1. Sb$_{3}$O$_{4}$F (#13): r2SCAN valence-band hole effective mass at an angle of 12° to c 1.4 m₀, hole mass along the b-axis 5.8 m₀, hole mass 12° off the bc-plane normal 7.3 m₀
2. ZnCr$_{2}$PaO$_{8}$ (#22): r²SCAN+U total spin magnetic moment with spin-orbit coupling 3.00 μB per formula unit